Calculated properties

Formula  Symmetry  System  Method  Theoretical band gap [eV]
TiNi$_{2}$Al$_{5}$  I4/mmm  (100) face, 9.8 Å thick layer  r²SCAN  0.00
Ba9Ga4  I4/m  (001) surface, 8.4 Å film  HSE06  0.00
Nb$_{2}$CN  Cmc2$_{1}$  (110) face, 8.2 Å thick layer  HSE06  0.00
AuGa  -  slab cut parallel to the (10-10) plane, ~10 Å thick, outermost Ga replaced by Si  BEEF-vdW  0.00